DFT results

- Zn10S6TeSe3 (P1): r²SCAN (remark: doubtful: it includes the strain energy of another functional's geometry) ΔH_mix relative to Zn5S3Se2 (C2) and Zn5S3Te2 (C2) 3.734 meV atom⁻¹
- Zn10S6Te3Se (P1): r²SCAN (remark: doubtful: it includes the strain energy of another functional's geometry) ΔH_mix relative to Zn5S3Se2 (C2) and Zn5S3Te2 (C2) 3.665 meV atom⁻¹